Computed values

* Gd3SbO3 (space group C2/m): DFT-r2SCAN (remark: not the ground state) density of states within about 0.4 eV of the Fermi energy 0.051 states/eV per atom, spin polarization ratio near the Fermi energy 19.59 %, largest atomic spin magnetic moment 6.918 Bohr magnetons
* Sc2Ir2O7 (space group Fd-3m), Ir-site Bi, 1/8 substitution: r2SCAN+rVV10 density of states within about 0.4 eV of the Fermi energy 0.359 states/eV per atom
* Heusler FeCo2Ge (space group Fm-3m), Ti substituting for Co, 1 in 16: r2SCAN+rVV10 (remark: doubtful) density of states within about 0.4 eV of the Fermi energy 0.275 states/eV per atom, spin polarization ratio near the Fermi energy 28.40 %, total spin moment per cell 43 Bohr magnetons, largest atomic spin magnetic moment 3.143 Bohr magnetons
* NaBi2 (space group Fd-3m), Ge substituting for Bi, 1 in 16: DFT (LDA) (remark: doubtful) density of states within about 0.4 eV of the Fermi energy 0.271 states/eV per atom
* CuI3 (space group P-1): HSE12s density of states within about 0.4 eV of the Fermi energy 0.448 states/eV per atom
* ruthenium dioxide (RuO2) (space group Pa-3), O-site N, 1/32 substitution: TM density of states within about 0.4 eV of the Fermi energy 0.550 states/eV per atom
* Zr2WMo3 (space group R-3m), neutral W-on-Mo antisite defect, 24 atoms/cell: DFT-PBEsol density of states within about 0.4 eV of the Fermi energy 0.585 states/eV per atom
* Co2Zr3Si4 (space group C2/m): optB88-vdW density of states within about 0.4 eV of the Fermi energy 0.611 states/eV per atom
* Ti5Ru8Al3 (space group P2/m), neutral Ru-on-Al antisite defect (site 1 of 2), 32 atoms/cell: DFT-PBEsol density of states within about 0.4 eV of the Fermi energy 0.456 states/eV per atom
* Ba5Ga5Si (space group P-6m2): DFT-HSE06 (remark: doubtful) density of states within about 0.4 eV of the Fermi energy 0.265 states/eV per atom
* Nb2CuCS2 (space group P3m1), neutral Cu-on-S antisite defect (6-fold site), 24 atoms/cell: DFT-HSE06 density of states within about 0.4 eV of the Fermi energy 0.245 states/eV per atom
* Pt2Si (space group P31m), Ir substituting for Pt (11-fold site), 1 in 18: DFT-PBEsol density of states within about 0.4 eV of the Fermi energy 0.263 states/eV per atom
* ScAuGa (space group P-6m2), Hg substituting for Ga, 1 in 12: DFT (LDA) density of states within about 0.4 eV of the Fermi energy 0.542 states/eV per atom
* CrMn2Pt (space group P4/mmm), neutral Pt vacancy, 32-atom cell: DFT-PBEsol (remark: doubtful) density of states within about 0.4 eV of the Fermi energy 1.008 states/eV per atom, spin polarization ratio near the Fermi energy -26.10 %, total spin moment per cell 17.96 Bohr magnetons, largest atomic spin magnetic moment 2.208 Bohr magnetons
* Au2Ag5Al (space group Pbam): DFT-HSE06 density of states within about 0.4 eV of the Fermi energy 0.245 states/eV per atom
* ScCoCuSn (space group F-43m), neutral vacancy on the Sc sublattice, 32 atoms/cell: DFT-PBEsol density of states within about 0.4 eV of the Fermi energy 0.766 states/eV per atom
* NbPd6Sn (space group P4/mmm), neutral vacancy on the Nb sublattice, 32 atoms/cell: DFT-PBEsol density of states within about 0.4 eV of the Fermi energy 0.392 states/eV per atom
* SnGe5C2 (space group Cm), P substituting for C (next to 4 Ge), 1 in 8: DFT-HSE06 density of states within about 0.4 eV of the Fermi energy 0.102 states/eV per atom
* bismuth oxytelluride (Bi2O2Te) (space group I4/mmm): DFT-PBEsol density of states within about 0.4 eV of the Fermi energy 0.073 states/eV per atom
* FeNiPt5 (space group Imm2): DFT-r2SCAN density of states within about 0.4 eV of the Fermi energy 0.948 states/eV per atom, spin polarization ratio near the Fermi energy -30.27 %, largest atomic spin magnetic moment 3.313 Bohr magnetons
* RhAl3 (space group P42/mnm), Ir substituting for Rh, 1 in 8: LAK density of states within about 0.4 eV of the Fermi energy 0.199 states/eV per atom
* Sc3Ni7P4 (space group C2/m), neutral Ni vacancy (site 4 of 4), 28-atom cell: DFT-r2SCAN density of states within about 0.4 eV of the Fermi energy 0.578 states/eV per atom
* TaNb2WCo12 (space group P3m1), Nb-site vanadium (site 1 of 2), 1/6 substitution: DFT-PBEsol density of states within about 0.4 eV of the Fermi energy 0.987 states/eV per atom
* CuAl2-type Ta2Ni (space group I4/mcm), Ta-site Mg, 1/16 substitution: DFT-PBEsol density of states within about 0.4 eV of the Fermi energy 0.905 states/eV per atom
* Pd2Ag5 (space group C2/m): DFT (LDA) density of states within about 0.4 eV of the Fermi energy 0.295 states/eV per atom
* MgTi4InC2 (space group P-6m2), neutral In-on-Mg antisite defect, 32 atoms/cell: DFT-PBEsol density of states within about 0.4 eV of the Fermi energy 0.568 states/eV per atom
* Th3P4-type Np3As4: AM05 density of states within about 0.4 eV of the Fermi energy 2.553 states/eV per atom, spin polarization ratio near the Fermi energy 88.13 %, largest atomic spin magnetic moment 3.098 Bohr magnetons [expt.: ordered moment = 1.7 μB (for Np, 0 K, Mössbauer spectroscopy)]
* Y3AlO (space group Pm-3m), neutral vacancy on the O sublattice, 40 atoms/cell: vdW-DF3-opt2 density of states within about 0.4 eV of the Fermi energy 0.614 states/eV per atom
* Sn4S7Te (space group Pm): rVV10 density of states within about 0.4 eV of the Fermi energy 0.159 states/eV per atom, polycrystalline shear modulus in the Voigt-Reuss-Hill approximation 18.27 GPa, modulus of elasticity (Hill average) 46.53 GPa, Poisson's ratio (Hill) 0.273
* Hf2MoTi2S5Se5 (space group Cm): BEEF-vdW density of states within about 0.4 eV of the Fermi energy 0.341 states/eV per atom, spin polarization ratio near the Fermi energy 20.94 %, largest atomic spin magnetic moment 1.203 Bohr magnetons
* HfZr2NbN4 (space group P2/m), N-site Cl (next to 2 Hf, 1 Nb and 3 Zr), 1/16 substitution: DFT-PBEsol density of states within about 0.4 eV of the Fermi energy 0.358 states/eV per atom
* NbIr5 (space group P2/m): DFT-PBEsol density of states within about 0.4 eV of the Fermi energy 0.679 states/eV per atom, polycrystalline shear modulus in the Voigt-Reuss-Hill approximation 218.3 GPa, modulus of elasticity (Hill average) 543.2 GPa, Poisson's ratio (Hill) 0.244, longitudinal wave speed cL in a polycrystal 5.653 km/s, vt (polycrystal) 3.290 km/s